According to r²SCAN, Ba2SrTiAl2O9 [P-3m1, trigonal] has a volume of 11.9 Å3/atom.